[ωB97M-V//ωB97X-D3(BJ)] gas-phase dissociation Cu(acac)(thf)⁻ (in loosely held pieces) → Cu(thf) + acac⁻, acac: acetylacetonato, thf: tetrahydrofuran (remark: not checked against measurements; the ion is at best metastable; a dipole-bound anion wouldn't show in this basis): ΔE_diss(0 K) = 1.07 eV
[RPBE//rev-vdW-DF2] conversion of surface-bound HCHO to surface-bound CH2 and one O adatom on Rh(111) with acac preadsorbed at an areal density of 1.9 nm⁻², 1.57 nm² cell, acac: acetylacetonate (remark: the clean surface's cell may differ in width): transition-state destabilization relative to the clean surface, both energies referenced to the gas (positive = less stable) = 0.15 eV
[binary-encounter-Bethe (BEB) theory on G0W0 levels//ωB97X-D3(BJ)] gaseous Sb(vinyl)2, name: divinylantimony (remark: not checked against measurements): ⟨σ_ion v⟩ for Maxwellian electrons at kT_e = 2 eV = 9.9e-16 m³/s, ⟨σ_ion v⟩ for Maxwellian electrons at kT_e = 3 eV = 5.9e-15 m³/s, ⟨σ_ion v⟩ for Maxwellian electrons at kT_e = 5 eV = 3e-14 m³/s, ⟨σ_ion v⟩ for Maxwellian electrons at kT_e = 10 eV = 1.3e-13 m³/s
[optB88-vdW//rev-vdW-DF2] the reaction Zn(C2H5)(dmap)* → Zn(C2H5)* + dmap* on Ni(111), dmap: 1-dimethylamino-2-propoxide (remark: the same calculation in rev-vdW-DF2 missed its lab check): activation energy from the adsorbed reactant = 0.21 eV, transition-state energy relative to the gas-phase reactant = -2.24 eV
[rev-vdW-DF2] uncoated RuAl(110) substrate, ordered monolayer of the thiol C6HF5S (R-SH → RS* + ½ H2, R = pentafluorophenyl), 3.99 molecules/nm², 2 per cell (remark: not checked against measurements; r2SCAN+rVV10's magnetism here may be an artefact): surface work function prior to functionalisation = 4.94 eV
[ωB97M-V with measured sublimation enthalpies and rev-vdW-DF2's formation energy of the solid] reaction 3/2 [Cu(Me-amd)]2(g) + 4 Al(CH3)3(g) → Cu3Al(s) + 3 Al(Me-amd)(CH3)2(g) + 6 CH3(g), Me-amd: N,N'-dimethylacetamidinate (remark: this method missed its lab check): heat of reaction at 298 K (ΔH) = 3.68 eV
[LAK on r²SCAN geometries] ZnO (P63mc) with Ge on 2.08% of the Zn sites (8.8×10²⁰ cm⁻³), periodic array of neutral dopants, at the undoped r2SCAN lattice, site symmetry 3m, no spin-orbit coupling (remark: not checked against measurements): EF − EC (rigid-band approximation, undoped host at the same electron concentration) = 1.437 eV, density of states at EF with the host bands unperturbed and EF shifted to give the same electron concentration = 2.6e+21 per eV per cm³
[HSE06 on r²SCAN+rVV10 geometries] polar orthorhombic Hf0.5Zr0.5O2 with Sn substituting for 6.25% of the cations, ε = -2% (biaxial), (111) film, Hf15Zr15Sn2O64 SQS supercell, uniform P reversal, oxygen moving across the cation planes via a Pbcm structure: calculated energy gap (at the transition state) = 5.57 eV